Within MS0, Ba2InBiO6 [P4/mmm] (P4/mmm order with 33% unlike pairs) is found to have a V/N of 15.5 Å³/atom. Within r2SCAN meta-GGA, silica [Ama2] is found to have a hole effective mass mh* harmonically averaged over directions of 4.202 m_e and a median optical excitation energy of 14.27 eV. Within mBEEF, Mg4Ge3Se5Te2 [R3m] is found to have a hole effective mass mh* harmonically averaged over directions of 0.773 m_e. Ti2InYO7 [Imma] was studied in HSE06 hybrid DFT (remark: doubtful), where its hole effective mass mh* harmonically averaged over directions equals 0.959 m_e.